Computed values

Cs2FeGeTe4 (I-42m); hybrid DFT (HSE06); harmonic average of the effective mass of holes over crystal directions 0.526 m_0; largest local spin magnetic moment μ_spin 3.592 μ_B